DFT results

At the G0W0 with spin-orbit coupling level, monoclinic Zn2TeS (Cm) shows a theoretical band gap of 2.33 eV. Experimentally, ZnS0.5Te0.5 (alloy) has a band gap of 2.36 eV.
According to r²SCANh, rhombohedral BaCd(CO3)2 (R-3) has a formation enthalpy of -1.96 eV per atom.